DFT results

- interstitial O at the Σ3 (112)[1-10] symmetric tilt grain boundary in L12 Al3Sc, one solute atom per 1.64 nm²: DFT-PBEsol (remark: not checked against measurements; the cut leaves faces that lie above the crystal's plain ones) Rice-Wang change in the work of separation per solute atom (negative if embrittling) (solute left where the cleavage finds it) -0.47 eV
- Fe at the Σ19 (116)[1-10] symmetric tilt grain boundary in bcc Mo, one solute atom per 0.61 nm²: DFT (r2SCAN) (remark: only its sign was checked against measurements) Rice-Wang change in the work of separation per solute atom (negative if embrittling) (solute left where the cleavage finds it) 0.09 eV, change in the work of separation per area (solute left where the cleavage finds it) 0.02 J/m²